{"formula": "Fe-on-Ga or Fe-on-In substitutional defect at the interface of In0.5Ga0.5As on (001) InP", "case": "1.43·10¹⁴ at./cm²", "xc": "HSE", "energy relative to the main interface site (in place of In, in the interior of InP) [eV]": 0.03, "energy relative to the main interface site (in place of In, in the third atomic layer of InP) [eV]": 0.00, "energy relative to the main interface site (in place of In, in the first atomic layer of InP) [eV]": 0.02, "energy relative to the main interface site (in place of Ga, in the interior of In0.5Ga0.5As) [eV]": 0.07}
{"formula": "Ge in place of Si at the interface of WSi2(110) on Si(111)", "case": "1.95×10¹⁴ per cm²", "xc": "HSE", "remark": "the contact is strongly strained; an idealized interface; the same calculation in r2SCAN failed its lab check", "energy relative to the main interface site (in place of Si, in the interior of Si) [eV]": 0.04, "energy relative to the main interface site (in place of Si, in the third atomic layer of Si) [eV]": 0.02, "energy relative to the main interface site (in place of Si, in the second atomic layer of Si) [eV]": 0.00, "energy relative to the main interface site (in place of Si, in the interior of WSi2) [eV]": 0.87}
{"formula": "Bi in place of As or P at the interface of In0.5Al0.5As on InP(001)", "case": "1.43×10¹⁴ per cm²", "xc": "HSE", "energy relative to the main interface site (in place of P, in the interior of InP) [eV]": 0.04, "energy relative to the main interface site (in place of P, in the fourth atomic layer of InP) [eV]": 0.03, "energy relative to the main interface site (in place of P, in the second atomic layer of InP) [eV]": 0.00, "energy relative to the main interface site (in place of As, in the interior of In0.5Al0.5As) [eV]": 0.09}
{"formula": "Ge/Si(111) heterostructure with an interfacial Ge or Si atom replaced by B", "case": "1.95·10¹⁴ at./cm²", "xc": "r²SCAN", "energy relative to the main interface site (in place of Ge, in the second atomic layer of Ge) [eV]": 0.03, "energy relative to the main interface site (in place of Ge, in the interior of Ge) [eV]": -0.11}
{"formula": "hydrogen on an interstitial interface site of an Er3Si5(0001) film on Si(111)", "case": "1.3·10¹⁴ at./cm²", "xc": "HSE", "remark": "an idealized interface; the same calculation in r2SCAN failed its lab check", "energy relative to the main interface site (as an interstitial, in the interior of Si) [eV]": 2.67, "energy relative to the main interface site (as an interstitial, in the interface) [eV]": 0.00, "energy relative to the main interface site (as an interstitial, in the interior of Er3Si5) [eV]": 0.68}
{"formula": "Ga in place of Si at the interface of NiSi(010) on Si(001)", "case": "1.69×10¹⁴ per cm²", "xc": "r²SCAN", "remark": "an idealized interface; this method failed its lab check", "energy relative to the main interface site (in place of Si, in the interior of NiSi) [eV]": 0.22}
{"formula": "WSi2(110)/Si(111) junction with Pd replacing W at the interface", "case": "1.95·10¹⁴ at./cm²", "xc": "r²SCAN", "remark": "another sort of site lies lower; the contact is strongly strained; an idealized interface; this method failed its lab check", "energy relative to the main interface site (as an interstitial, in the interior of Si) [eV]": 0.72, "energy relative to the main interface site (in place of Si, in the first atomic layer of WSi2) [eV]": -1.40, "energy relative to the main interface site (in place of W, in the second atomic layer of WSi2) [eV]": 0.00, "energy relative to the main interface site (in place of W, in the interior of WSi2) [eV]": 1.30}
{"formula": "Ge on (001)-oriented Si0.25Ge0.75 with Tl occupying Ge or Si lattice sites at the interface", "case": "1.59·10¹⁴ at./cm²", "xc": "r²SCAN", "remark": "the alloy is an ordered stand-in", "energy relative to the main interface site (in place of Ge, in the interior of Si0.25Ge0.75) [eV]": 0.12, "energy relative to the main interface site (in place of Si, in the interior of Si0.25Ge0.75) [eV]": 0.10, "energy relative to the main interface site (in place of Si, in the sixth atomic layer of Si0.25Ge0.75) [eV]": 0.10, "energy relative to the main interface site (in place of Ge, in the third atomic layer of Si0.25Ge0.75) [eV]": 0.14, "energy relative to the main interface site (in place of Si, in the second atomic layer of Si0.25Ge0.75) [eV]": 0.08, "energy relative to the main interface site (in place of Ge, in the first atomic layer of Si0.25Ge0.75) [eV]": 0.08}
{"formula": "carbon substituting for nitrogen at the Pd(001)/GaN(0001) interface", "case": "1.42·10¹⁴ at./cm²", "xc": "HSE", "remark": "a lone dopant may differ; an idealized interface; the same calculation in r2SCAN failed its lab check on Si and Ge", "energy relative to the main interface site (in place of N, in the interior of GaN) [eV]": 1.37, "energy relative to the main interface site (in place of N, in the fourth atomic layer of GaN) [eV]": 0.85, "energy relative to the main interface site (in place of N, in the second atomic layer of GaN) [eV]": 0.00}
{"formula": "oxygen interstitial defect at the interface formed by Si0.5Ge0.5 on the (111) face of silicon", "case": "1.95·10¹⁴ at./cm²", "xc": "HSE", "remark": "the alloy is an ordered stand-in", "energy relative to the main interface site (as an interstitial, in the interior of Si) [eV]": 0.30, "energy relative to the main interface site (as an interstitial, in the interface) [eV]": 0.00, "energy relative to the main interface site (as an interstitial, in the interior of Si0.5Ge0.5) [eV]": -0.02}
{"formula": "TiN(001)/Si(001) interface with In substituted for Si", "case": "1.35·10¹⁴ at./cm²", "xc": "HSE", "remark": "an idealized interface; the same calculation in r2SCAN failed its lab check", "energy relative to the main interface site (in place of Si, in the interior of Si) [eV]": 1.87, "energy relative to the main interface site (in place of Si, in the third atomic layer of Si) [eV]": 1.01, "energy relative to the main interface site (in place of Si, in the first atomic layer of Si) [eV]": 0.00}
{"formula": "Ga-on-Ge or Ga-on-Si substitutional defect at the interface of SiO2 on (001) Si0.75Ge0.25", "case": "1.66·10¹⁴ at./cm²", "xc": "r²SCAN", "remark": "a nearly equal site gives another shift; energies inside the insulator are largely the cost of charging the slab; an idealized interface; this method failed its lab check", "energy relative to the main interface site (in place of Ge, in the interior of Si0.75Ge0.25) [eV]": 0.08, "energy relative to the main interface site (in place of Si, in the interior of Si0.75Ge0.25) [eV]": 0.06, "energy relative to the main interface site (in place of Si, in the sixth atomic layer of Si0.75Ge0.25) [eV]": 0.04, "energy relative to the main interface site (in place of Si, in the third atomic layer of Si0.75Ge0.25) [eV]": 0.00, "energy relative to the main interface site (in place of Ge, in the third atomic layer of Si0.75Ge0.25) [eV]": 0.02, "energy relative to the main interface site (in place of Si, in the second atomic layer of Si0.75Ge0.25) [eV]": 0.03}
{"formula": "Si(001)/ScSi(010) heterointerface with As atoms occupying Si sites", "case": "1.69·10¹⁴ at./cm²", "xc": "r²SCAN", "remark": "a lone dopant may differ; an idealized interface; this method failed its lab check", "energy relative to the main interface site (in place of Si, in the interior of Si) [eV]": 1.50, "energy relative to the main interface site (in place of Si, in the seventh atomic layer of Si) [eV]": 1.51, "energy relative to the main interface site (in place of Si, in the third atomic layer of Si) [eV]": 1.57, "energy relative to the main interface site (in place of Si, in the first atomic layer of Si) [eV]": 0.00, "energy relative to the main interface site (in place of Si, in the third atomic layer of ScSi) [eV]": 0.48, "energy relative to the main interface site (in place of Si, in the interior of ScSi) [eV]": 0.38}
{"formula": "Cu as an interstitial at the interface of AlAs on GaAs(001)", "case": "1.56×10¹⁴ per cm²", "xc": "HSE", "energy relative to the main interface site (as an interstitial, in the interior of GaAs) [eV]": 0.15, "energy relative to the main interface site (as an interstitial, in the interface) [eV]": 0.00, "energy relative to the main interface site (as an interstitial, in the interior of AlAs) [eV]": -0.01}
{"formula": "B in place of Ge at the interface of NiGe(010) on Ge(001)", "case": "1.55×10¹⁴ per cm²", "xc": "r²SCAN", "remark": "an idealized interface; this method failed its lab check", "energy relative to the main interface site (in place of Ge, in the interior of Ge) [eV]": 0.76, "energy relative to the main interface site (in place of Ge, in the seventh atomic layer of Ge) [eV]": 0.70, "energy relative to the main interface site (in place of Ge, in the third atomic layer of Ge) [eV]": 0.59, "energy relative to the main interface site (in place of Ge, in the first atomic layer of Ge) [eV]": 0.89, "energy relative to the main interface site (in place of Ge, in the first atomic layer of NiGe) [eV]": 0.00, "energy relative to the main interface site (in place of Ge, in the second atomic layer of NiGe) [eV]": 0.16}
{"formula": "Zr substituting for Pt at the PtSi(001)/Si(001) interface", "case": "0.84·10¹⁴ at./cm²", "xc": "HSE", "remark": "an idealized interface; the same calculation in r2SCAN failed its lab check", "energy relative to the main interface site (in place of Pt, in the fourth atomic layer of PtSi) [eV]": 0.00, "energy relative to the main interface site (in place of Pt, in the interior of PtSi) [eV]": 1.62}